## Fr6O2IBr in P-6m2
DFT (PBEsol) results
one-third of the trace of the high-frequency dielectric tensor: 3.934
long-wavelength index of refraction (isotropic average): 1.984